| Formula | Space group | System | Theory | Remark | Result |
|---|---|---|---|---|---|
| beta-silicon nitride | - | Ti-P pair (TiSi–PSi), charge 0, spin 1/2, about C1 symmetry | r2SCAN on HSE06 geometries | - | total net spin on nitrogen atoms 0.12 electrons; total net spin on phosphorus atoms 0.01 electrons; total net spin on silicon atoms 0.08 electrons; total net spin on titanium atoms 0.79 electrons |
| H₂_ads → 2 H_ads on Ru(0001) (CH₃ precoverage = 6.9 nm⁻²) | - | 1.02 nm² cell | harmonic transition-state theory on optB88-vdW//rev-vdW-DF2 | the same calculation in rev-vdW-DF2 missed its lab check on clean surfaces' barriers | log10 of the site-normalized backward rate constant in s⁻¹ at unit coverages, 300 °C 11.2; base-10 logarithm of the reaction probability per incident gas molecule at 300 °C, if not blocked by the layer 0.0 |
| otherwise H-covered Si(111) | - | band of the antisymmetric B-H stretch of BH3 bonded to Si (one mode per cell) at the reacting site after the step B2H6(g) → BH3* + BH3(g) (at two neighbouring top atoms (bare Si and bare Si)), 1.2 nm² cell | rev-vdW-DF2 | the product may have lower forms | average interatomic distance in the bonds that stretch 1.216 Å |
| amorphous In-Ga-Zn oxide (In:Ga:Zn = 3:1:1) | - | O atom (bonded to 2 In, 1 Ga and 1 Zn; 3.09 Å from the defect) at interstitial H (charge -1; as a hydroxyl; nearest metals Zn at 2.6 Å, In at 2.9 Å, In at 2.9 Å, Ga at 3.0 Å and In at 3.1 Å) | HSE06 on r2SCAN geometries | such values missed their lab check; a learned potential made the glass; it may ionize in a larger cell; metals trap two of the electrons, and in HSE06 such forms are almost never as stable as charge +1 | oxygen-17 quadrupolar coupling C_Q 3.08 MHz |
| gaseous VO(OiPr)2 | - | name: diisopropoxooxovanadium | G0W0@ωB97X-D3(BJ)//ωB97X-D3(BJ) | not checked against measurements | BE of occupied level 19 (levels counted from the highest, degeneracies grouped) 19.4 eV; BE of occupied level 20 (levels counted from the highest, degeneracies grouped) 19.5 eV; BE of occupied level 21 (levels counted from the highest, degeneracies grouped) 22.6 eV; BE of occupied level 22 (levels counted from the highest, degeneracies grouped) 24.5 eV; BE of occupied level 23 (levels counted from the highest, degeneracies grouped) 27.3 eV; BE of occupied level 24 (levels counted from the highest, degeneracies grouped) 30.3 eV |
| La,Mo-codoped polar orthorhombic Hf₀.₅Zr₀.₅O₂ (Pca2₁) with 12.5% La and 6.25% Mo on the cation sites | - | stress-free, one quasi-random Hf13Zr13La4Mo2O64 cell | HSE06 on r2SCAN+rVV10 geometries | not checked against measurements | calculated Eg (counting any defect levels) 3.18 eV |
| GaF₃(01-12) (5-fold-coordinated site) | - | reaction Ga* + F* + NH3(g) → Ga(NH2)* + HF(g) at a top Ga atom (originally bonded to 5 F), 2.01 nm² cell | HSE06-D3(BJ)//r2SCAN+rVV10 | not checked against measurements | ligand-uptake reaction energy -0.49 eV |
| 11.6 HCl nm⁻² on initially bare hexagonal La₂O₃(0001) | - | removal of one surface atom as H2O(g), 1.20 nm² cell | RPBE//r2SCAN+rVV10 | not checked against measurements; a rebuilt layer, which a real surface needn't reach; an upper bound | ΔE_rem (minimum over sites found, any ligands supplied by the surface) 0.59 eV |
| Hf(NEtMe)4 adsorbed on bare Pd(111) | - | coverage 0.61 per nm², intact | r2SCAN+rVV10 | - | shortest bond length between an Hf atom of the adsorbate and an Pd atom of the surface 2.79 Å; shortest bond length between an N atom of the adsorbate and an Pd atom of the surface 2.19 Å; largest Hf-N bond length change upon adsorption 0.133 Å; largest C-N bond length change upon adsorption 0.031 Å; largest Δd(C-C) on adsorption -0.013 Å |
| surface obtained by adding 3.5 O atoms per nm² to bare W(110) | - | recoil ejection of W from the surface, kick along the outward normal to the W atom, which has 10 W-W and 1 W-O bonds to the surface and lies 1.15 Å below the highest atom, 0.85 nm² cell at 0 K, one trajectory after a recoil of 12.17 eV | r2SCAN molecular dynamics | - | ΔE_pot(t = 15.54 fs) 1.29 eV; ΔE_pot(t = 32.35 fs) 3.03 eV; ΔE_pot(t = 47.31 fs) 4.65 eV; ΔE_pot(t = 68.31 fs) 6.07 eV; ΔE_pot(t = 89.31 fs) 7.65 eV; ΔE_pot(t = 116.31 fs) 9.40 eV |
| initially unpassivated molybdenum (211) surface with nitrogen adsorbed to an areal density of 16.5 atoms/nm² | - | reaction NH3(g) → N(surface) + 3/2 H2(g), 0.97 nm² cell | r2SCAN+rVV10 | this method missed its lab check; a rebuilt layer, which a real surface needn't reach; its electronic state is in doubt; r2SCAN+rVV10's magnetism here may be an artefact | mean differential reaction energy over the range from zero to this coverage -0.36 eV |
| orthorhombic iridium monosilicide (IrSi) | Pnma | Cd incorporated on the Si sublattice (CdSi), rich limits set by the pure elements or spontaneous vacancies, ignoring other compounds | r2SCAN | not checked against measurements | heat of solution of bulk cadmium at the Ir-rich limit 1.35 eV; heat of solution of bulk cadmium at the Si-rich limit 2.81 eV |
| amorphous In-Ga oxide (In:Ga = 1:1) | - | O atom (bonded to 3 In and 1 Ga at 2.00 to 2.19 Å), defect-free, quenched sample 5 | r2SCAN | such values missed their lab check; a learned potential made the glass | oxygen-17 quadrupolar coupling C_Q 2.20 MHz; asymmetry parameter η of the electric field gradient tensor 0.17 |
| 4H-SiC | P63mc | Cd on Si's site, 4H polytype, charge 0, spin 1, on the hexagonal site of Si, about Cs symmetry, nucleus: C with 3 Si at 1.84 to 1.86 Å and 1 Cd at 2.20 Å, with the most spin, mean of 3 alike | PBEsol on HSE06 geometries | - | isotropic HFCC for ¹³C 11.1 MHz; ¹³C anisotropic hyperfine parameter b (A∥ = a + 2b) 14.0 MHz; local spin population from Voronoi analysis 0.318 electrons |
| Hf on Si's site near the interface of monoclinic HfO2(001) on amorphous SiO2 | - | 0.9 Å into the amorphous SiO2 from interface 2, at a site bonded to 4 O | HSE06 | one site in one model; this method missed its lab check | effective electron correlation energy, U_eff, of the defect in charge state -1 0.67 eV |
| bare tetragonal SrTiO3(001), SrO-ended | - | ordered monolayer of the carboxylic acid C9H18O2 (R-COOH → RCOO* + H*, R = octyl, H* on a surface anion), 4.95 molecules per nm², 3 per cell | rev-vdW-DF2 | this kind of calculation missed its lab check; such changes were mostly too negative | surface-dipole contribution to the work function change on coating (vacuum-level step, no band bending) 1.98 eV |